Calculated properties

Mg2In8Ga (P4/mmm) by r2SCAN meta-GGA => stiffness matrix element C11 53.7 GPa, stiffness matrix element C12 40.8 GPa, stiffness matrix element C13 37.7 GPa, stiffness matrix element C33 60.8 GPa, stiffness matrix element C44 3.4 GPa, stiffness matrix element C66 10.7 GPa
NiTiBaP2 (No. 119) by r2SCAN meta-GGA => stiffness matrix element C11 142 GPa, stiffness matrix element C12 50.9 GPa, stiffness matrix element C13 48.4 GPa, stiffness matrix element C33 108 GPa, stiffness matrix element C44 35.7 GPa, stiffness matrix element C66 49.6 GPa
C8H20Br4N2Pb (No. 14) by r2SCAN+rVV10 => stiffness matrix element C44 8.2 GPa, stiffness matrix element C55 6.3 GPa, stiffness matrix element C66 3.5 GPa, stiffness matrix element C15 -2.5 GPa, stiffness matrix element C25 -4.1 GPa, stiffness matrix element C35 -1.9 GPa
Ag2ZnAl2 (C2/c) by r2SCAN meta-GGA => stiffness matrix element C44 51.1 GPa, stiffness matrix element C55 36.7 GPa, stiffness matrix element C66 40.2 GPa, stiffness matrix element C15 16.9 GPa, stiffness matrix element C25 -4.7 GPa, stiffness matrix element C35 11.1 GPa
Co4BiO8 (No. 12) by r2SCAN+U => stiffness matrix element C44 38.1 GPa, stiffness matrix element C55 49.5 GPa, stiffness matrix element C66 104 GPa, stiffness matrix element C15 16.8 GPa, stiffness matrix element C25 -18.1 GPa, stiffness matrix element C35 0.6 GPa
MgBa3Te2O9 (No. 164) by r2SCAN meta-GGA => stiffness matrix element C11 221 GPa, stiffness matrix element C12 76.2 GPa, stiffness matrix element C13 68.5 GPa, stiffness matrix element C33 240 GPa, stiffness matrix element C44 68.4 GPa, stiffness matrix element C14 12.6 GPa
Rh5PdTe8 (No. 216) by r2SCAN meta-GGA => stiffness matrix element C11 114 GPa, stiffness matrix element C12 86.7 GPa, stiffness matrix element C44 27.9 GPa
La2SnTe (C2/c) by r2SCAN+rVV10 => stiffness matrix element C46 0.6 GPa